Computed values

Formula; Symmetry; Case; Method; Total energy with respect to the P-4m2 configuration with 22% unlike-atom pairs [meV atom⁻¹]
tetragonal ordered AlP0.5As0.5; #115; P-4m2 ordering, 67% unlike pairs; PW91; 1.001